Computed values

With B2GP-PLYP-D3(BJ)//ωB97X-D3(BJ), we obtain for the fragmentation of gaseous Ga(CF₃)₃ into Ga(CF₃)₂ and CF₃⁻ upon electron capture (remark: not checked against measurements) a thermodynamic threshold energy at 0 K of 1.25 eV. Calculations on the gas-phase dissociative ionization e⁻ + AlMe3(SMe2) → AlMe3 + Me2S⁺ + 2 e⁻ with CCSD(T)//ωB97X-D3(BJ) (remark: not checked against measurements) yield a thermodynamic threshold energy at 0 K of 9.38 eV. Calculations on the gas-phase dissociative electron attachment e⁻ + Si(iPr)Cl2 → Si(iPr)Cl + Cl⁻ with PBE0-D3(BJ)//ωB97X-D3(BJ) (remark: not checked against measurements) yield a thermodynamic threshold energy at 0 K of 0.07 eV. Calculations on the polar dissociation of an isolated RuF₃(OH) molecule to RuF₂(OH)⁺ and F⁻ by electron impact with r2SCAN-D4//ωB97X-D3(BJ) (remark: not checked against measurements; a ground state's spin is unsure) yield a thermodynamic threshold energy at 0 K of 10.09 eV. With ωB97M-V//ωB97X-D3(BJ), we obtain for the gas-phase dissociative ionization e⁻ + YH(OMe)2 → Y(OMe)2 + H⁺ + 2 e⁻ (remark: not checked against measurements) a thermodynamic threshold energy at 0 K of 16.49 eV. With r2SCAN-D4//ωB97X-D3(BJ), we obtain for the gas-phase dissociative ionization e⁻ + BH2(NEt2) → BH2⁺ + NEt2 + 2 e⁻ (remark: not checked against measurements) a thermodynamic threshold energy at 0 K of 13.79 eV. Calculations on the gas-phase dissociative electron attachment e⁻ + V(O)H2 → VH2 + O⁻ with PBE0-D3(BJ)//ωB97X-D3(BJ) (remark: not checked against measurements) yield a thermodynamic threshold energy at 0 K of 4.65 eV. With r2SCAN-D4//ωB97X-D3(BJ), we obtain for the gas-phase dissociative ionization e⁻ + HfCl4(PMe3) → HfCl4⁺ + PMe3 + 2 e⁻ (remark: not checked against measurements) a thermodynamic threshold energy at 0 K of 12.24 eV. With r2SCAN-D4//ωB97X-D3(BJ), we obtain for the gas-phase dissociative ionization e⁻ + MnH(CO)4 → Mn(CO)4 + H⁺ + 2 e⁻ (remark: not checked against measurements; a ground state's spin is unsure) a thermodynamic threshold energy at 0 K of 16.31 eV. Calculations on the gas-phase dissociative electron attachment e⁻ + Ta(SiH3)Cl4 → TaCl4 + SiH3⁻ with PBE0-D3(BJ)//ωB97X-D3(BJ) (remark: not checked against measurements) yield a thermodynamic threshold energy at 0 K of 0.58 eV. With ωB97M-V//ωB97X-D3(BJ), we obtain for the gas-phase dissociative ionization e⁻ + TaF4(NHMe) → TaF3(NHMe) + F⁺ + 2 e⁻ (remark: not checked against measurements) a thermodynamic threshold energy at 0 K of 23.69 eV. Calculations on the gas-phase dipolar dissociation e⁻ + MoCl₅(SH) → MoCl₅⁻ + SH⁺ + e⁻ with B2GP-PLYP-D3(BJ)//ωB97X-D3(BJ) (remark: not checked against measurements) yield a thermodynamic threshold energy at 0 K of 7.47 eV.